DFT results

Within r2SCAN, Au3 Ba1 Pt2 (Cmmm, no. 65) is found to have a near-Fermi-level density of states (DOS, window half-width ≈ 0.4 eV) of 0.316 states/eV per atom, a highest Γ-point phonon frequency of the simulation cell of 182.2 cm⁻¹ and an energy relative to the composition-weighted average of BaPt5 and BaAu5 in their P6/mmm forms of -47.55 meV atom⁻¹.